Calculated properties

[HSE06 hybrid DFT] β-Si3N4, antisite N on the Si sublattice, charge +2, spin 1/2, about Cs symmetry, nucleus: N with 3 Si at 1.72 to 1.76 Å, 2.77 Å from the atom with the most spin, mean of 2 alike: principal ¹⁴N hyperfine value (smallest in size) = 2.86 MHz, principal ¹⁴N hyperfine value (middle in size) = 2.87 MHz, principal ¹⁴N hyperfine value (largest in size) = 14.1 MHz, core-polarization part of the isotropic ¹⁴N hyperfine coupling = -3.54 MHz